HSE predicts that Al on La's site next to a vacancy of O in hexagonal La2O3 in P-3m1 (charge +1, spin 1/2, on the O site with 6 La at a mean 2.73 Å, about Cs symmetry, nucleus: La with 6 O at 2.34 to 2.77 Å, 3.89 Å from the atom with the most spin, mean of 2 alike) (remark: the isotropic part lacks core polarization) has a smallest-magnitude principal value of the ¹³⁹La hyperfine tensor of 166 MHz, a middle eigenvalue of the ¹³⁹La hyperfine interaction tensor (ordered by absolute value) of 166 MHz and a largest-magnitude principal value of the HFC tensor A(¹³⁹La) of 238 MHz.